At the r²SCAN level, the BiFeOTe$_2$ (01$\bar{1}$) surface in P1 (Te-terminated, with Bi beneath and, on the other side, Te-terminated, with Fe beneath) shows a surface energy γ̄ (mean of top and bottom surfaces) of 0.29 J/m^2 and an isotropic part of the mean tensile surface stress of 1.0 N/m.
At the r²SCAN level, the filled skutterudite Co$_4$SnSb$_{12}$ (110) surface (Sb-terminated, with 2 Sb beneath and, on the other side, terminated by 2 Sb, with Co$_2$Sb$_2$ beneath) shows a surface energy γ̄ (mean of top and bottom surfaces) of 0.75 J/m^2 and an isotropic part of the mean tensile surface stress of 0.5 N/m.